HISS predicts that Au<sub>2</sub>LuPd<sub>2</sub> in C2/m (remark: doubtful: it includes the strain energy of another functional's geometry) has a ΔE<sub>mix</sub> vs. I4/m LuPd<sub>4</sub> and I4/m LuAu<sub>4</sub> of -38.05 meV atom⁻¹.